Calculated properties

Zr2RuC in P63/mmc, neutral Ru interstitial, 32-atom cell, from the pure elements
functional: WC
remark: doubtful: it includes the strain energy of another functional's geometry
formation energy E<sub>f</sub>: 0.7 eV

(010)-oriented SnSiO<sub>4</sub> surface in #65, t<sub>film</sub> = 15.9 Å
functional: DFT (LDA)
calculated direct gap E<sub>g</sub>,dir: 1.745 eV

In6P2Sb3As in Pmm2
functional: DFT (r2SCAN)
mean bond length at the Sb site for 4-fold coordination: 2.796 Å

gallium chloride in #12
functional: PBE+D3(BJ)
enthalpy of formation: -1.2 eV atom⁻¹
experiment: GaCl3 (phase not stated): formation enthalpy = -524.7 kJ/mol (298 K)

K<sub>2</sub>TaNbO<sub>6</sub> (potassium tantalum niobium oxide) in #225
functional: DFT-PBE
volume per atom: 13 Å^3/atom

(0001)-oriented α-quartz germanium(IV) oxide surface in #154, t<sub>film</sub> = 5.8 Å
functional: rev-vdW-DF2
calculated E<sub>gap</sub>: 1.9 eV
experiment: bulk GeO2 (hexagonal, quartz type, P3121): band gap = 6.6 eV

ThPt<sub>2</sub>Si<sub>2</sub> (thorium platinum silicide) in #129, (100) slab, t<sub>film</sub> = 8.5 Å
functional: DFT (LDA)
calculated E<sub>gap</sub>: 0.0 eV

ScPb<sub>2</sub>NbO<sub>6</sub> (scandium lead niobium oxide) in #38, N<sub>O</sub> (next to 1 Nb, 1 Pb and 1 Sc), 16.7% N doping
functional: PW91
remark: doubtful: the moment doesn't fit the electron count, so bands are partly filled on this k-mesh
total spin magnetic moment of the cell: 0.822 μB
maximum local spin moment: 0.615 μB

Cd<sub>2</sub>HgCl<sub>6</sub> (cadmium mercury chloride), V<sub>Cd</sub> (q = 0) in a sheet, simulation box of 27 atoms
functional: DFT-PBEsol
electron affinity: 7.7 eV

BiSbS3 in R3m
functional: PBE+D3(BJ)
length of lattice vector a: 3.946 Å
lattice parameter c: 27.29 Å
mass density: 5.780 g/cm3
average nearest-neighbor distance: 2.735 Å
mean spacing of neighbouring layers: 9.095 Å

SiC in C2/m, N substituting for C, 1 in 14
functional: PBE+D3(BJ)
remark: doubtful
total spin magnetic moment of the cell: 0.404 μB
maximum local spin moment: 0.054 μB

magnesium metasilicate in #12, Sb<sub>Mg</sub>, 25% Sb doping
functional: HSE06@PBE
calculated widest band gap in the vicinity of the Fermi level: 1.483 eV
calculated gap between the highest occupied and lowest unoccupied levels: 1.443 eV
total spin magnetic moment of the cell: 1 μB
maximum local spin moment: 0.228 μB
experiment: undoped MgSiO3 (enstatite, Pbca): band gap = 8.8 eV (300 K, normal-incidence specular reflectance)

FePtNi2 in Pmmm, (110) surface, 8.5 Å film
functional: DFT (r2SCAN)
remark: doubtful: it includes the strain energy of another functional's geometry
specific surface energy: 1.9 J/m^2

LiBiPb<sub>2</sub>O<sub>6</sub> (lithium bismuth lead oxide) in #146, Zr<sub>Pb</sub> (site 2 of 2), site fraction 1/6
functional: SevenNet-0 (machine-learned potential)
substitutional energy: -7.1 eV

HfTa<sub>3</sub>Se<sub>3</sub>O<sub>5</sub> in #25
functional: DFT-PBEsol
volume per atom: 16 Å^3/atom

Ti<sub>2</sub>Ta<sub>2</sub>NbVC<sub>6</sub> in #38, v<sub>C</sub> (q = 0) (site 5 of 6), simulation box of 24 atoms
functional: MS2
DOS near E<sub>F</sub> (about ±0.4 eV): 0.391 states/eV per atom

BaSrTiPbO<sub>6</sub> in #8
functional: SCAN
remark: doubtful: it includes the strain energy of another functional's geometry
enthalpy of formation: -2.7 eV atom⁻¹

(001)-oriented TiGe<sub>2</sub>O<sub>6</sub> surface in #5, t<sub>film</sub> = 5.8 Å
functional: DFT (LDA)
VBM depth below vacuum: 7.3 eV

Al8Se5S3 in Pm, Sn substituting for Al (site 7 of 8), 1 in 16
functional: PBE+D3(BJ)
length of lattice vector a: 6.339 Å
lattice parameter b: 3.662 Å
lattice parameter c: 16.14 Å
mean dopant–neighbour distance over the 4 closest atoms: 2.642 Å
ΔV/V (per-atom volumes): -0.275 %

InAl<sub>3</sub>O<sub>6</sub> (indium aluminum oxide) in #146, Zr<sub>Al</sub> (site 1 of 3), site fraction 1/12
functional: DFT-PBE
length of lattice vector a: 5.080 Å
lattice parameter c: 13.46 Å
mean dopant–neighbour distance over the 6 closest atoms: 2.112 Å
ΔV/V (per-atom volumes): 2.965 %

elemental selenium in #152
functional: rev-vdW-DF2
hole effective mass m<sub>h</sub>* harmonically averaged over directions: 0.249 m_0
experiment: hole mass = 1.4 m_e (trigonal, density-of-states)

Ba2CaPbTi4O12 in I4/mmm
functional: DFT-PBEsol
volume per atom: 12 Å^3/atom

(110)-oriented indium monophosphide surface, t<sub>film</sub> = 4.2 Å
functional: DFT-PBE
calculated direct gap E<sub>g</sub>,dir: 1.872 eV
experiment: bulk InP (sphalerite, F-43m): band gap = 1.35 eV (at Γ)

(001)-oriented molybdenum surface, t<sub>film</sub> = 7.8 Å
functional: DFT (LDA)
remark: doubtful: it includes the strain energy of another functional's geometry
specific surface energy: 3.8 J/m^2
experiment: Mo (bcc, Im-3m): mean surface energy = 2.2 J/m²

titanium disulphide in #164, two-dimensional (2D) nanosheet, 1-layer
functional: DFT (LDA)
remark: doubtful: it includes the strain energy of another functional's geometry
enthalpy of formation: -1.4 eV atom⁻¹

tetragonal tin(II) oxide, Sb<sub>Sn</sub>, 12.5% Sb doping
functional: DFT (LDA)
DOS near E<sub>F</sub> (about ±0.4 eV): 0.112 states/eV per atom

YbMg2Sb2 in P-3m1, (0001) surface, 14.8 Å film
functional: DFT-PBE
remark: doubtful: it includes the strain energy of another functional's geometry
specific surface energy: 0.5 J/m^2

ThOs<sub>2</sub>Si<sub>2</sub> (thorium osmium silicide) in #139
functional: DFT (r2SCAN)
volume per atom: 17 Å^3/atom

CuIn2 in C2/m, (010) surface, 5.3 Å film
functional: DFT-PBE
average nearest-neighbor distance: 2.650 Å
separation of the film's two opposite outermost atomic planes: 3.735 Å
shortest nearest-neighbor distance: 2.479 Å

(100)-oriented intermetallic Be<sub>3</sub>Ni surface in #139, t<sub>film</sub> = 7.8 Å
functional: DFT (r2SCAN)
remark: doubtful: it includes the strain energy of another functional's geometry
specific surface energy: 2.5 J/m^2

Ba<sub>2</sub>SrPt<sub>3</sub>Sb<sub>3</sub> (barium strontium platinum antimonide) in #155, (10-10) slab, t<sub>film</sub> = 4.5 Å
functional: DFT (r2SCAN)
remark: doubtful: it includes the strain energy of another functional's geometry
specific surface energy: 0.6 J/m^2

intermetallic TiMoAl<sub>6</sub> in #12
functional: DFT-PBE
remark: without LO-TO splitting
highest phonon wavenumber at q = 0 (without LO–TO splitting): 362 cm^-1